Simulation summary

PET-OMat-S (machine-learned potential) predicts that SrSnTe2 (R-3m) has a formation enthalpy of -1.0 eV atom⁻¹.